Computed values

| Formula | Symmetry | Case | Theory | Remark | Result |
|---|---|---|---|---|---|
| RbK2TeH | P4/mmm | Cs substituting for Rb, 25% Cs | mBJ | - | calculated widest gap near the Fermi level 3.870 eV; calculated gap between filled and empty levels 3.870 eV |
| Ca-Ni-Cu compound Ca2NiCu | R3m | - | WC | - | energy of formation -0.06 eV/atom |
| indium gallium sulfide (InGaS2) | P21/m | (010) facet, 11.0 Å thick film | rVV10 | - | electron affinity 3.81 eV |
| Co-Ni-Cu-Al compound CoNi2CuAl4 | R-3m | palladium substituting for nickel, 1 in every 8 substituted | SevenNet-l3i5 (machine-learned potential) | - | substitution energy -0.10 eV |
| PbGe2F6 (010) | C2/m | 13.9 Å thick film | OFR2 | doubtful: it includes the strain energy of another functional's geometry | surface energy 0.07 J/m2 |
| Y2Re3NiSi4 | P-4m2 | - | SevenNet-l3i5 (machine-learned potential) | - | volume 16.9 Å³/atom |
| AlIn4P2Sb3 (100) | C2 | 9.7 Å thick film | PET-MAD-S 1.6 (machine-learned potential) | - | surface energy 0.74 J/m2 |
| RuCu3Al8 | Pm-3m | Cd substituting for Al, 1 in 32 | HSE06 | - | density of states within about 0.4 eV of the Fermi level 0.316 states/eV per atom |
| L12 Pt3Cr (311) | - | 3.5 Å thick film | HSE06 | doubtful: the result may have an error that comes from the set-up or the analysis | largest spin moment on one atom 3.598 μB |
| Y4BiTe3 | Cmmm | - | r²SCAN | - | volume 29.9 Å³/atom |
| Y-Ag-Al compound YAgAl | P31m | lead substituting for silver (next to 6 Al and 3 Y), 1 in every 9 substituted | optPBE-vdW | - | density of states within about 0.4 eV of the Fermi level 0.515 states/eV per atom |
| cobalt rhodium fluoride (CoRhF6) | R-3 | (11-20) facet, 7.4 Å thick film | PBEsol | - | net moment 0.50 μB/atom |